Calculated properties

Within PBEsol, GaAlIn4P2As4 (Cm) is found to have a frequency of the lowest Γ-point optical mode (negative values denote imaginary frequencies) of 41.13 1/cm.
Within r²SCAN, InPdNb3Hf (P1) (remark: doubtful: the cell and its end members may not have kept one structure) is found to have an enthalpy of mixing ΔH_mix from the Cmmm end members Nb4PdIn and Hf4PdIn of 41.50 meV per atom.